Simulation summary

Q: What does DFT (PBEsol) give for zirconium gallium sulfide (Zr2GaS4) in No. 10?
A: The average distance from the Ga site to its 10 nearest neighbors is 3.194 Å.